DFT results

SrLi2Se2 in C2/c
functional: GGA-PBEsol
⟨d⟩ from the Li site to its 9 NNs: 3.025 Å